Computed values

Compound & Case & Method & Remark & Result \\
\hline
otherwise H-covered diamond(111) & reaction CH3* → CH2* + H* (decomposition of an adsorbed fragment; the group's H moves to a surface C atom that is two bonds from its site) at two neighbouring top atoms (C-CH3 and bare C), cell area 0.88 nm² & r2SCAN+rVV10 & - & length of the newly formed H–C bond in the product 1.11 Å \\
AlN(0001) with a mixed 3:1 NH$_2$:NH$_3$ termination, one group on every top Al atom & reaction N-H* + Ru(C6H6)(chd) → N-Ru(chd)(C6H6·H)* (Ru(C6H6)(chd) = (benzene)(1,3-cyclohexadiene)ruthenium), surface cell area 1.00 nm² & r2SCAN+rVV10 & the polar slab has an unscreened field & length of the new H-C bond in the product 1.10 Å; length of the new Ru-N bond in the product 2.06 Å \\
amorphous Si$_2$N$_2$O surface model with NH$_2$, OH and NH groups at respective areal densities of 1.7, 3.4 and 3.4 nm⁻² & reaction N-H* + Ru(tmm)(CO)3 → N-Ru(CO)3(tmm·H)* (Ru(tmm)(CO)3 = tricarbonyl(trimethylenemethane)ruthenium), surface cell area 1.18 nm² & r2SCAN+rVV10 & its edge-sharing tetrahedra may be unusually reactive; one patch of a glass that a learned potential made; the slab has a lower form & length of the new H-C bond in the product 1.09 Å; length of the new Ru-N bond in the product 2.14 Å \\
OH-terminated amorphous TiO$_2$ (4.1 OH nm⁻²) & reaction O-H* + Ru(cymene)(chd) → O-Ru(chd)(cymene·H)* (Ru(cymene)(chd) = (1,3-cyclohexadiene)(p-cymene)ruthenium), surface cell area 1.46 nm² & r2SCAN+rVV10 & one patch of a glass that a learned potential made & length of the new H-C bond in the product 1.09 Å; length of the new Ru-O bond in the product 2.09 Å \\
H-capped silicon (100)-(2×1) surface, one H on each atom of the dimers & reaction Si-H* + Ru(cymene)(chd) → Si-Ru(chd)(cymene·H)* (Ru(cymene)(chd) = (1,3-cyclohexadiene)(p-cymene)ruthenium), surface cell area 1.18 nm² & r2SCAN+rVV10 & the product is barely a minimum & length of the new H-C bond in the product 1.29 Å; length of the new Ru-Si bond in the product 2.48 Å \\
OH-terminated amorphous Al$_2$O$_3$ (7.2 OH nm⁻²) & reaction O-H* + Ru(PhEt)(Et-chd) → O-Ru(PhEt)(Et-chd·H)* (Ru(PhEt)(Et-chd) = (1-ethyl-1,4-cyclohexadiene)(ethylbenzene)ruthenium), surface cell area 1.11 nm² & r2SCAN+rVV10 & one patch of a glass that a learned potential made; the slab has a lower form & length of the new H-C bond in the product 1.09 Å; length of the new Ru-O bond in the product 2.18 Å \\
a-Si$_3$N$_4$ with 4.3 NH$_2$/nm² and 4.3 NH/nm² & reaction N-H* + hexyne → N-(hexyne·H)* (hexyne = 3-hexyne), surface cell area 1.16 nm² & r2SCAN+rVV10 & its edge-sharing tetrahedra may be unusually reactive; one patch of a glass that a learned potential made; the slab has a lower form & length of the new H-C bond in the product 1.09 Å; length of the new C-N bond in the product 1.40 Å \\
amorphous HfO2 with 6.7 OH per nm² & reaction O-H* + Ru(chd)(CO)3 → O-Ru(CO)3(chd·H)* (Ru(chd)(CO)3 = tricarbonyl(1,3-cyclohexadiene)ruthenium), 1.19 nm² cell & r2SCAN+rVV10 & includes a surface proton's move; one patch of a glass that a learned potential made & length of the new H-C bond in the product 1.10 Å; length of the new Ru-O bond in the product 2.19 Å \\
4H-SiC (000$\bar{1}$) surface with the remaining sites H-covered & reaction H2(g) + Cl* → H* + HCl(g) (exchange with a surface group; the two bonds swap partners) at a surface C atom, C-H at a neighbouring site, 0.98 nm² periodic surface cell & r2SCAN+rVV10 & - & H-C bond length of the newly formed bond in the product 1.10 Å \\